Simulation summary

Q: What does r2SCAN+rVV10//rev-vdW-DF2 give for CH2CNCH adsorbed on Ir(111) (remark: the same calculation in rev-vdW-DF2 missed its lab check)?
A: The energy of formation from CH4(g), NH3(g) and H2(g) is 3.91 eV.